pristine C54 TiSi2(001), Ti atom (in Cl3Ti; bonded to 3 Cl, and to 2 Si and 2 Ti of the surface) of reacted TiCl4 (split into Cl3Ti (on Si and Ti) and Cl (on Ti)), coverage 0.64 × 10¹⁴ cm⁻²
functional: r²SCAN ΔSCF on r²SCAN+rVV10 geometries
remark: its lab check passed, but had no case like this; the thin slab distorts; the surface is metastable, as it has a lower form; its calibration, in a metal, may not carry over; other products may be lower; less sure for a transition metal in a compound
core-level Ti 2p3/2 binding energy (from the Fermi level, calibrated to one measured line): 454.41 eV